{"compound": "amorphous In-Ga-O with In:Ga = 1:2", "system": "O atom (bonded to 2 In and 1 Ga; to 3 In and 1 Ga without the defect; 2.26 Å from the defect) at an O vacancy (charge +2; the missing O was bonded to 1 In and 2 Ga; nearest metals Ga at 2.1 Å, In at 2.1 Å, Ga at 2.2 Å, Ga at 2.6 Å and Ga at 3.4 Å)", "method": "r2SCAN meta-GGA", "remark": "such values missed their lab check; a learned potential made the glass; includes a lasting rearrangement of the glass", "C_Q(¹⁷O) [MHz]": 3.74, "quadrupolar asymmetry parameter η_Q": 0.65}